First-principles data

formula	space group	functional	result
InCr3Tc2Se8	R-3m	r2SCAN	largest atomic moment 3.19 μB; magnetisation 0.00 T; lead of parallel spins over the best other order -49 meV per magnetic atom
Al2CoMn	P4/mmm	r2SCAN	largest atomic moment 2.89 μB; magnetisation 0.60 T; size of the spin polarisation at Fermi level 10 %; lead of parallel spins over the best other order 58 meV per magnetic atom
bonaccordite (Ni2FeO5B)	-	r2SCAN+U	calculated band gap 1.8 eV
Ga2BaSe4	Cccm	r2SCAN+rVV10	bulk modulus 32 GPa
Ba3Ir(CN)3	P63/m	r2SCAN's bands fitted to HSE06's (with spin-orbit coupling)	band gap of the bands used, in HSE06 with spin-orbit coupling 1.15 eV
Tm4B6O15	C2/c	r2SCAN	electronic permittivity by r2SCAN 3.43
Bi4Sr10O3	I4/mmm	r2SCAN+rVV10	volume 29 Å³ per atom
BaSnGe3O9	P-6c2	strained cells' levels (r2SCAN, without spin-orbit coupling)	electrons' deformation potential 4.6 eV
Mn6SbO12	R-3	r2SCAN	density 5.40 g/cm³; energy above competing phases 71 meV/atom; cohesive energy 4.86 eV/atom; states at Fermi level 0.19 per eV per atom
DySe	Fm-3m	r2SCAN	shear modulus 37 GPa; Young's modulus 97 GPa
SnTl2TeSe4	I4/mcm	HSE06	calculated band gap 0.7 eV
Ni12Dy2As7	P-6	r2SCAN	spin polarisation of the current, negative for the minority spin 0.00 %; lowest plasma frequency of any direction 1.30 eV; highest plasma frequency of any direction 2.84 eV; resistivity times mean free path 28.0 10⁻¹⁶ Ω m²; resistivity times mean free path, along the best axis 14.7 10⁻¹⁶ Ω m²; resistivity times mean free path, along the worst axis 51.4 10⁻¹⁶ Ω m²
In4ZnP4S	R3m	r2SCAN+rVV10	lattice thermal conductivity in its best direction at 300 K by the Boltzmann equation in r2SCAN 12.63 W/(m K); rise in the lattice thermal conductivity in r2SCAN with dispersion forces at 300 K with one isotope of each element 0.88 %
monoclinic MoY2O6	-	HSE06, on the structure from r2SCAN, of the electrons alone, at long wavelengths	refractive index in HSE06 2.028; birefringence in HSE06 0.071
γ-SeO2	Pmc21	r2SCAN+rVV10	shear modulus 17 GPa; Young's modulus 44 GPa
MgB2O4	C2/c	HSE06	calculated least direct gap 9.17 eV